Simulation summary

With r2SCAN+rVV10, we obtain for monoclinic Rb3NaU2S6 (C2/m, no. 12) a magnetization M of 0.33 Bohr magnetons per atom. With r2SCAN, we obtain for hexagonal Sc4ZnC2Sb (P-6m2, no. 187) a magnetization M of 0.14 Bohr magnetons per atom.